crystal & space group & method & B$_0$ [GPa] & measured \\
\hline
InGd$_3$O$_6$ & No. 148 & DFT-r2SCAN & 147 & - \\
CoPaGe & No. 216 & DFT-r2SCAN & 152 & - \\
Ga$_2$ScGe & No. 123 & DFT-r2SCAN & 84 & - \\
GaAuCd$_2$Te$_4$ & No. 121 & r²SCAN+rVV10 & 49 & - \\
alpha-Mo$_2$ZrO$_8$ & - & r²SCAN+rVV10 & 35 & bulk modulus 17 GPa (α) \\
CuLi$_2$ & No. 69 & DFT-r2SCAN & 32 & - \\
SnCa$_2$GeTe$_4$ & No. 8 & DFT-r2SCAN & 33 & - \\
Ga$_2$MgGeN$_4$ & No. 121 & DFT-r2SCAN & 181 & - \\
Ba$_3$Si$_4$P$_6$ & No. 11 & r²SCAN+rVV10 & 58 & - \\
Co$_2$PaY$_2$ & No. 15 & DFT-PBEsol & 91 & - \\
MoMgO$_4$ & No. 214 & r²SCAN+U & 60 & - \\
trigonal LiSiAsO₅ & P321 & DFT-r2SCAN & 136 & - \\
In$_2$CdGeN$_4$ & No. 36 & DFT-r2SCAN & 148 & - \\
Y$_3$N$_2$F$_2$ & No. 166 & r²SCAN+D4 & 127 & - \\
BeTi$_2$B$_3$ & No. 191 & DFT-r2SCAN & 220 & - \\
Ti3ON & R-3 & DFT-r2SCAN & 225 & - \\